Calculated properties

r2SCAN run on cubic K4 O12 Pb1 U3 [Im-3m, No. 229] finished: electrons per atom (filled shells, K 3p) = 6.0, band centre from the valence band top (filled shells, K 3p) = -12.62 eV, electrons per atom (filled shells, Pb 6s) = 1.8, band centre from the valence band top (filled shells, Pb 6s) = -5.23 eV, electrons per atom (filled shells, Pb 6p) = 0.9, band centre from the valence band top (filled shells, Pb 6p) = -3.65 eV
r2SCAN+rVV10 run on Sr4SBr6 [P42/nmc] finished: electrons per atom (filled shells, S 3p) = 5.5, band centre from the valence band top (filled shells, S 3p) = -0.12 eV, electrons per atom (filled shells, Br 4p) = 5.8, band centre from the valence band top (filled shells, Br 4p) = -1.73 eV
r2SCAN run on PtAu3 [R-3m] finished: electrons per atom (filled shells, Pt 5d) = 9.1, band centre from the Fermi level (filled shells, Pt 5d) = -2.72 eV, electrons per atom (filled shells, Au 5d) = 9.7, band centre from the Fermi level (filled shells, Au 5d) = -4.31 eV
r2SCAN run on orthorhombic Au4 Mg1 [Imma, No. 74] finished: electrons per atom (filled shells, Au 5d) = 9.8, band centre from the Fermi level (filled shells, Au 5d) = -4.58 eV